Computed values

| crystal | symmetry | method | result | expt. |
|---|---|---|---|---|
| wurtz-kesterite Li2ZnSnS4 | - | r2SCAN | energy separation ΔE to the next valence band 0.01 eV | - |
| Bi1 Cu1 Pd6 | P4/mmm, #123 | r2SCAN | elastic stiffness constant C11 187 GPa; elastic stiffness constant C12 138 GPa; elastic stiffness constant C13 148 GPa; elastic stiffness constant C33 173 GPa; elastic stiffness constant C44 59.0 GPa; elastic stiffness constant C66 42.5 GPa | - |
| FeCl2 | C2/m | r2SCAN+U+rVV10 | modulus of rigidity (G) 9.2 GPa; elastic modulus 24.7 GPa; Poisson ratio 0.34; mass density 3.25 g/cc; bulk modulus 22.6 GPa; universal anisotropic index 9.2 | FeCl2 (CdCl2 type, R-3m): density 3.16 g/cm³ (artificial material); FeCl2 (R-3m): bulk modulus 35.3 GPa |
| Ca1 Cd3 Cl12 Cs4 | Im-3m, #229 | r2SCAN+rVV10 | Cd-site field-gradient asymmetry parameter 0.00 | - |